1. 4H-SiC (space group #186), started as P63mc: DFT-PBEsol energy difference ΔE with respect to the R3m phase -0.47 meV per atom